Computed values

| crystal | symmetry | case | functional | remark | ¹⁸³W isotropic hyperfine coupling constant [MHz] |
|---|---|---|---|---|---|
| InGaZnO₄ | P2/m | W_In–V_Ga center, Ga and Zn ordered in rows, charge +1, spin 1/2, on the In site with 6 O at a mean 2.19 Å, about C1 symmetry, nucleus: W with 7 O at 1.79 to 2.41 Å, part of the defect, 4.52 Å from the atom with the most spin | DD-PBE0 on HSE06 geometries | transition-metal guests' couplings missed their lab check; not fully relaxed; the PAW potential made test molecules' isotropic parts too large; the isotropic part lacks core polarization | -0.08 |
| 4H-SiC | P63mc | interstitial W, 4H polytype, charge +3, spin 1/2, about Cs symmetry, nucleus: W with 6 C at 1.98 to 2.48 Å and 5 Si at 2.25 to 2.50 Å, part of the defect and with the most spin | PBEsol on HSE06 geometries | transition-metal guests' couplings missed their lab check; much of the isotropic part may be the PAW potential's error; the PAW potential made test molecules' isotropic parts too large; the orbital term is left out, and may be large; the isotropic part lacks core polarization | -48.9 |
| monoclinic HfO₂ | - | W_Hf, charge -1, spin 3/2, about C1 symmetry, nucleus: W with 7 O at 2.03 to 2.72 Å, part of the defect and with the most spin | HSE06 hybrid DFT | transition-metal guests' couplings missed their lab check; much of the isotropic part may be the PAW potential's error; the PAW potential made test molecules' isotropic parts too large; the orbital term is left out, and may be large; the isotropic part lacks core polarization; in a test radical the isotropic part was over 25% off the all-electron value | -171 |
| α-Al2O3 | R-3c | interstitial W, charge +1, spin 1/2, about Ci symmetry, nucleus: W with 6 O at 2.13 to 2.15 Å and 2 Al at 2.28 Å, part of the defect and with the most spin | PBEsol on HSE06 geometries | transition-metal guests' couplings missed their lab check; much of the isotropic part may be the PAW potential's error; the PAW potential made test molecules' isotropic parts too large; the orbital term is left out, and may be large; the isotropic part lacks core polarization | -126 |